We ran PBEsol on Li6AsBi (P-6m2) and found that its energy of formation is -0.6 eV/atom.